Calculated properties

Cu2CdSnS2Se2 [Fmm2], Pb substituting for Sn, 1 in 4 by rMS-RPBEl (remark: doubtful: it includes the strain energy of another functional's geometry) => energy of substitution 0.68 eV
(010)-oriented Mg₃SSe₂ surface [Cc, no. 9], 6.2 Å thick film by MACE-MPA-0 (machine-learned potential) => γ_surf 0.51 J/m2